According to RPBE, Co7Si18 in C2/m (remark: −1.63 eV and −1.77 eV on other faces) has an energy of sulfur adsorption with the revised Perdew–Burke–Ernzerhof (RPBE) functional of -1.42 eV. At the RPBE level, the (100) epsilon-Ag3Sn surface in #59 (slab: large) shows an energy of sulfur adsorption with the revised Perdew–Burke–Ernzerhof (RPBE) functional of -0.09 eV. According to RPBE, the (001) PdCu3Sb surface in #129 (slab: large) (remark: relaxed again to a c axis 6% longer than its try's) has an energy of sulfur adsorption with the revised Perdew–Burke–Ernzerhof (RPBE) functional of 0.31 eV.